Computed values

| Crystal | System | Functional | Remark | Zn 1s XPS binding energy shift (initial-state approximation) referenced to the mean of all Zn sites in the defect-free film [eV] | Defect-induced initial-state shift in the Zn 1s binding energy of the same atom [eV] |
|---|---|---|---|---|---|
| InGaZnO₄ in the amorphous state | Zn atom (bonded to 4 O; 3.88 Å from the defect) at interstitial H (charge -1; as H on metal; nearest metals Zn at 1.7 Å, Ga at 1.8 Å, Zn at 2.7 Å, Ga at 2.9 Å and Zn at 3.0 Å) | r2SCAN | not checked against measurements; a learned potential made the glass; usually not the lowest form at this charge; without the cell's charged background, about 0.2 eV higher per unit of positive charge; with the core hole its sign may differ | 0.34 | -0.12 |
| amorphous In-Zn mixed oxide with a molar In-to-Zn ratio of 1:3 | Zn atom (bonded to 4 O; 3.56 Å from the defect) at interstitial H (charge -1; as H on metal; nearest metals Zn at 1.6 Å, Zn at 1.8 Å, Zn at 1.8 Å, Zn at 2.5 Å and Zn at 3.3 Å) | r2SCAN | not checked against measurements; a learned potential made the glass; usually not the lowest form at this charge; without the cell's charged background, about 0.2 eV higher per unit of positive charge; with the core hole its sign may differ | 0.11 | -0.19 |
| amorphous Ga-Zn mixed oxide with a molar Ga-to-Zn ratio of 1:2 | Zn atom (bonded to 4 O; 3.13 Å from the defect) at interstitial H (charge -1; as H on metal; nearest metals Zn at 1.7 Å, Zn at 1.7 Å, Zn at 2.8 Å, Ga at 2.8 Å and Zn at 3.1 Å) | r2SCAN | not checked against measurements; a learned potential made the glass; usually not the lowest form at this charge; without the cell's charged background, about 0.2 eV higher per unit of positive charge; with the core hole its sign may differ | 0.21 | 0.07 |
| amorphous mixed oxide of indium, gallium and zinc in the atomic proportions 1:1:2 | Zn atom (neighbours O at 1.90, 1.98, 1.98 and 1.99 Å; nearest metal In at 3.01 Å; 2.33 Å from the defect) at interstitial H (charge +1; as a hydroxyl; nearest metals Zn at 2.3 Å, In at 2.6 Å, In at 2.8 Å, Ga at 2.8 Å and Zn at 3.3 Å) | r2SCAN | not checked against measurements; a learned potential made the glass; without the cell's charged background, about 0.2 eV higher per unit of positive charge; with the core hole its sign may differ | 0.45 | 0.38 |
| amorphous In-Ga-Zn oxide (In:Ga:Zn = 2:1:1) | Zn atom (bonded to 4 O; 3.73 Å from the defect) at interstitial H (charge +1; as a hydroxyl; nearest metals In at 2.6 Å, In at 2.8 Å, Ga at 2.8 Å, In at 2.9 Å and Ga at 3.1 Å) | r2SCAN | not checked against measurements; a learned potential made the glass; without the cell's charged background, about 0.2 eV higher per unit of positive charge; with the core hole its sign may differ | -0.09 | 0.17 |
| amorphous mixed oxide of indium, gallium and zinc in the atomic proportions 1:3:6 | Zn atom (bonded to 5 O; 2.38 Å from the defect) at an O vacancy holding two H (charge +2; as one H on metal and a hydroxyl; the missing O was bonded to 1 In, 1 Ga and 2 Zn; nearest metals Ga at 1.9 Å, Zn at 2.0 Å, Zn at 2.2 Å, In at 3.1 Å and Ga at 3.5 Å) | r2SCAN | not checked against measurements; a learned potential made the glass; without the cell's charged background, about 0.2 eV higher per unit of positive charge; with the core hole its sign may differ | -0.38 | 0.20 |
| amorphous Ga-Zn mixed oxide with a molar Ga-to-Zn ratio of 1:5 | Zn atom (bonded to 4 O; 3.61 Å from the defect) at interstitial H (charge -1; as H on metal; nearest metals Zn at 1.7 Å, Zn at 1.8 Å, Zn at 2.6 Å, Zn at 3.3 Å and Zn at 3.3 Å) | r2SCAN | not checked against measurements; a learned potential made the glass; usually not the lowest form at this charge; without the cell's charged background, about 0.2 eV higher per unit of positive charge; with the core hole its sign may differ | 0.16 | -0.02 |
| amorphous In-Ga-Zn oxide (In:Ga:Zn = 3:1:1) | Zn atom (bonded to 4 O; 2.57 Å from the defect) at an O vacancy holding one H (charge +1; as H on metal; the missing O was bonded to 2 In, 1 Ga and 1 Zn; nearest metals Ga at 1.9 Å, In at 2.4 Å, In at 2.5 Å, Zn at 2.6 Å and In at 3.4 Å) | r2SCAN | not checked against measurements; a learned potential made the glass; without the cell's charged background, about 0.2 eV higher per unit of positive charge; with the core hole its sign may differ | 0.11 | 0.06 |
| amorphous mixed oxide of indium, gallium and zinc in the atomic proportions 5:1:6 | Zn atom (bonded to 5 O; 3.35 Å from the defect) at interstitial H (charge -1; as H on metal; nearest metals In at 1.9 Å, Zn at 1.9 Å, Zn at 3.0 Å, In at 3.1 Å and In at 3.3 Å) | r2SCAN | not checked against measurements; a learned potential made the glass; usually not the lowest form at this charge; without the cell's charged background, about 0.2 eV higher per unit of positive charge; with the core hole its sign may differ | -0.29 | -0.01 |